Li4OsH6 (R-3c) by r²SCAN → effective mass of electrons 0.78 m₀
Li2MnTiO4 (I-4m2) by HSE → theoretical energy gap 1.35 eV
Ag₂SbS₃ (#44) by r²SCAN+rVV10 → atomic volume 22.9 Å³/atom
Pd₄SrGe₁₂ (#204) by r²SCAN → imaginary part of the interband dielectric function at 0.5 eV 130, imaginary part of the interband dielectric function at 0.75 eV 76, imaginary part of the interband dielectric function at 1 eV 58, imaginary part of the interband dielectric function at 1.25 eV 37, imaginary part of the interband dielectric function at 1.5 eV 23, imaginary part of the interband dielectric function at 2 eV 23
Mn₄MgO₈ (#166) by r²SCAN+U → effective valence band density of states (300 K) 2.5e+20 per cm³, energy separation to the next valence band of the same spin 0.42 eV, absolute energy difference between the majority- and minority-spin VBMs 1.58 eV
Al₃CrHf₂ (#194) by r²SCAN → Hf 5d electron count per atom (filled states) 3.1, centroid of the occupied Hf 5d PDOS (E_F = 0) -2.02 eV, Cr 3d electron count per atom (filled states) 5.0, centroid of the occupied Cr 3d PDOS (E_F = 0) -2.29 eV, Al 3p electron count per atom (filled states) 2.4, centroid of the occupied Al 3p PDOS (E_F = 0) -3.55 eV
Sc₂Cu₂Ge₄O₁₃ (#11) by r²SCAN+U → mean Bader atomic volume of copper 11.2 Å^3, mean Bader atomic volume of scandium 8.7 Å^3, mean Bader atomic volume of germanium 7.5 Å^3, mean Bader atomic volume of oxygen 14.8 Å^3
RhPdSr₂O₆ (#12) by r²SCAN → band gap pressure coefficient 9.1 meV/GPa, theoretical band gap volume deformation potential -1.47 eV, theoretical derivative of the smallest direct gap with respect to ln V 0.37 eV, volume scaling exponent of the magnetic moment 2.02, bulk modulus under hydrostatic loading 161 GPa
InAl3As4 (P-43m) by r²SCAN → In 5s electron count per atom (filled states) 1.0, occupied In 5s band center relative to the valence band maximum -5.61 eV, In 5p electron count per atom (filled states) 1.7, Al 3p electron count per atom (filled states) 1.7, As 4s electron count per atom (filled states) 1.4, occupied As 4s band center relative to the valence band maximum -10.65 eV
Zn₅Mg₁₂Ba₂ (#166) by r²SCAN → nearest-neighbour spacing d(Zn–Zn) 2.64 Å, shortest Mg–Zn distance 2.86 Å, shortest Ba–Mg distance 3.63 Å
TiNi6Al (P4/mmm) by r²SCAN → imaginary part of the interband dielectric function at 3 eV 16, imaginary part of the interband dielectric function at 5 eV 8.1
aluminum phosphate (#186) by HSE → theoretical E_g^dir 7.13 eV, theoretical electronic band gap E_g with SOC included 7.12 eV [experimental value: AlPO4 (phase not stated): optical gap = 8.1 eV]
Mo₆NbHf (#38) by r²SCAN → elastic constant C11 352 GPa, elastic constant C12 150 GPa, elastic constant C13 204 GPa, elastic constant C22 401 GPa, elastic constant C23 144 GPa, elastic constant C33 351 GPa
Nb3GaSi (Cmmm) by r²SCAN → unscreened Drude plasma frequency ħω_p 3.04 eV, smallest principal Drude plasma energy ħω_p 2.88 eV, first (lowest) plasmon energy 19.52 eV, opaque-surface solar absorptance α_sol 45 %, T_lum (film thickness 10 nm) 23 %, width of the photon-energy range with hyperbolic dispersion 0.00 eV
Pd₂CaGe₂ (#129) by r²SCAN → width of the photon-energy range with hyperbolic dispersion 0.00 eV, average imaginary part of the interband relative permittivity (800–2500 nm) 40
HgCuBa₂TlO₅ (#107) by r²SCAN+U → EFG V_zz (Tl) -50.6 ×10²¹ V/m², electric field gradient asymmetry η at the thallium nucleus 0.00, EFG V_zz (Cu) -12.0 ×10²¹ V/m², electric field gradient asymmetry η at the copper nucleus 0.00, modulus of the copper nuclear quadrupole coupling e²Qq/h 63.8 MHz, highest zero-field quadrupole resonance frequency of the Cu nuclei 31.9 MHz
Tl₃La₅ (#140) by r²SCAN → enthalpy of formation -0.48 eV per atom
GaNi₂Hf₂Sb (#122) by r²SCAN → atomic volume 17.7 Å³/atom
ZnCu (#62) by r²SCAN → position of the reflectivity dip 430 nm, reflectivity at the dip 33 %
Cs2GeS3 (C2/m) by r²SCAN+rVV10 → Cs 5p electron count per atom (filled states) 6.0, occupied Cs 5p band center relative to the valence band maximum -7.40 eV, Ge 4s electron count per atom (filled states) 1.2, occupied Ge 4s band center relative to the valence band maximum -9.47 eV, Ge 4p electron count per atom (filled states) 2.2, S 3p electron count per atom (filled states) 4.9
MgAl(HPO₄)(PO₄)·2H₂O (#4) by r²SCAN → elastic constant C11 85.1 GPa, elastic constant C12 22.1 GPa, elastic constant C13 15.9 GPa, elastic constant C22 85.2 GPa, elastic constant C23 30.8 GPa, elastic constant C33 94.6 GPa
CdMn3Cl8 (R-3m) by r²SCAN+U+rVV10 → ab-plane hole mass 2.5 m₀
PaBaCsO₄ (#107) by r²SCAN → ab-plane hole mass 6.2 m₀, c-axis hole effective mass 1.3 m₀
Am₂LiFrO₄ (#63) by r²SCAN → μ_Am 5.38 μB